Sc5AgAl4 (P4/mmm) by DFT-r2SCAN => imaginary part of the interband dielectric function at 3 eV 12, imaginary part of the interband dielectric function at 5 eV 6.0
LaFe4Al8 (I4/mmm) by DFT-r2SCAN => nearest-neighbour Fe–Fe distance 2.51 angstrom, shortest Fe–Al distance 2.56 angstrom, shortest La–Al distance 3.09 angstrom
CaRuIn5 (P4/mmm) by DFT-r2SCAN => unscreened plasma frequency 4.32 eV, root mean square (RMS) electron velocity on the Fermi surface 6.18 ×10⁵ m/s, resistivity–mean free path product (ρλ) 18.0 ×10⁻¹⁶ Ω m², min. plasma freq. 4.30 eV, ω_p,max 4.33 eV, resistivity scaling figure of merit ρλ for the best axis 17.3 ×10⁻¹⁶ Ω m²
K2HgSe (Fm-3m) by r2SCAN+rVV10 => K 3p electron count per atom (filled states) 6.0, K 3p-band center vs. VBM (occupied states) -13.75 eV, Hg 5d electron count per atom (filled states) 10, Hg 5d-band center vs. VBM (occupied states) -6.48 eV, Se 4p electron count per atom (filled states) 5.3, Se 4p-band center vs. VBM (occupied states) -0.75 eV
DyNi4As2 (P42/mnm) by DFT-r2SCAN => bulk resistivity times mean free path along the axis where the product is largest 22.4 ×10⁻¹⁶ Ω m²
BiMg2RhO6 (R3) by DFT-r2SCAN => second-order elastic constant C11 276 GPa, second-order elastic constant C12 112 GPa, second-order elastic constant C13 111 GPa, second-order elastic constant C33 232 GPa, second-order elastic constant C44 94.0 GPa, second-order elastic constant C14 -6.3 GPa
YMgSn2 (I-42m) by DFT-r2SCAN => free-carrier plasma energy without interband screening 2.38 eV, smallest eigenvalue of the unscreened plasma frequency tensor 2.04 eV, first (lowest) plasmon energy 13.69 eV, solar-weighted absorptance of an optically thick sample 41 %, fraction of daylight transmitted by a 10-nm-thick film 15 %, hyperbolic spectral bandwidth Δ(ħω) 0.00 eV
La2Rh3Ir (R-3m) by DFT-r2SCAN => formation energy per atom -0.75 eV/atom